Task: estimate the binary-encounter-Bethe (BEB) theory on G0W0 levels//ωB97X-D3(BJ) result for gaseous MoO2F2 (name: difluorodioxomolybdenum) (remark: not checked against measurements).
Answer: total ionisation cross section σ_ion for 200 eV electrons 8.20 Å², total ionisation cross section σ_ion for 500 eV electrons 5.34 Å² and total ionisation cross section σ_ion for 1000 eV electrons 3.38 Å²